Formula & Theory & Remark & Thermochemical reaction threshold ΔE(0 K) [eV] \\
\hline
the gas-phase dissociative ionization e⁻ + SeMePh → SeMe⁺ + Ph + 2 e⁻ & PBE0-D3(BJ)//ωB97X-D3(BJ) & not checked against measurements & 11.92 \\